Calculated properties

At the r²SCAN level, NiOs2Al3 in Cmmm, No. 65 shows a density of 11.07 g/cc, an energy above the convex hull of competing phases of -1 meV per atom, a crystal binding energy relative to isolated atoms of 5.85 eV/atom and a DOS at EF of 0.27 per eV per atom.